DFT results

HSE06+BSE predicts that Pb$_2$ScBiO$_6$ (Fm$\bar{3}$m) has a refractive index at 589 nm including excitonic effects of 2.600.